Simulation summary

| Formula | Case | Method | Remark | Lowest formation energy plus long-range migration barrier (charge +1) [eV] |
|---|---|---|---|---|
| H_i defect in amorphous In-Sn-Zn oxide, cation ratio In:Sn:Zn = 4:1:1 | N = 150 atoms, sample 4, EF − E_CBM = 0, with respect to ½H2 | DD-PBE0 | a learned potential made the glass; the activation energy is too high, to judge by measurements on In-Ga-Zn oxides | 0.10 |
| interstitial H in amorphous In-W oxide (In:W = 14:1) | 156-atom sample no. 4, Fermi level at the conduction band minimum, against ½H2 | DD-PBE0 | a learned potential made the glass; the activation energy is too high, to judge by measurements on In-Ga-Zn oxides | -0.05 |
| H interstitial in amorphous In-Mg-O (In:Mg = 5:1) | N = 145 atoms, sample 4, EF − E_CBM = 0, with respect to ½H2 | HISS | a learned potential made the glass; the activation energy is too high, to judge by measurements on In-Ga-Zn oxides | 0.27 |
| interstitial H in amorphous In2O3 (in cells of 150 atoms) | N = 150 atoms, sample 1, EF − E_CBM = 0, with respect to ½H2 | HSE06 hybrid DFT | a learned potential made the glass; the activation energy is too high, to judge by measurements on In-Ga-Zn oxides | -0.47 |